First-principles data

compound	space group	system	functional	result	experiment
TaTi2W3	P4/mmm	-	PET-OMat-S (machine-learned potential)	volume 16 Å³ per atom	-
rhombohedral LaInTe₂	#160	-	PBEsol	volume 36 Å³ per atom	-
orthorhombic Nb₃Pb	#63	-	HSE06	calculated band gap 0.0 eV	Nb3Pb (A15, Pm-3n): band gap = 0 eV (a metal, no gap)
C	Fd-3m	+2.4% uniaxial strain along [111]	MS0	calculated smallest direct gap 6.239 eV	unstrained C (diamond, Fd-3m): smallest direct gap = 7.0 eV (approximate, optical spectrum threshold)
cubic Mg₃CdO₄	#215	-	vdW-DF3-opt1	bulk modulus 116 GPa	-
orthorhombic In₃Ga₂AlAs₆	#25	-	r2SCAN	formation energy -0.4 eV per atom	-
orthorhombic CaNiZn	#74	-	AM05	calculated band gap 0.0 eV	-
trigonal Ru₂Al₂Ge	#164	-	r2SCAN	lowest optical phonon at the zone centre (negative if imaginary) 98.41 cm⁻¹	-
LaHfNi	P4/nmm	-	r2SCAN	resistivity times mean free path, ρλ (along c) 9.487 10⁻¹⁶ Ω m²	-
Ga3BP4	P-4m2	-	r2SCAN	lowest optical phonon at the zone centre (negative if imaginary) 95.14 cm⁻¹	-
tetragonal AuLi₂PSe₄	#121	-	HSE06	formation energy -0.6 eV per atom	-
hexagonal RuB	#194	-	PET-OMat-S (machine-learned potential)	energy relative to the P-6m2 structure 89.79 meV/atom	-
trigonal Zr₂HfS₂Se₄	#156	-	revTPSS	electron effective mass 0.51 electron masses	-
rhombohedral Al₅As₂Sb₃	#160	-	PET-OMAD-S (machine-learned potential)	formation energy -0.2 eV per atom	-
Pt4Si3Ge5	P-43m	-	PBEsol	bulk modulus 142 GPa	-
tetragonal AgZnVO₄	#82	under biaxial strain of +0.8% in the (100) plane	HSE06	volume 16 Å³ per atom	-